formula, symmetry, method, remark, energy of mixing from AlInGa2Sb4 and AlInGa2As4 in the Pm structure [meV/atom]
monoclinic ordered Al0.25In0.25Ga0.5Sb0.5As0.5, #6, PBE+D3(BJ), doubtful: it includes the strain energy of another functional's geometry, 22.88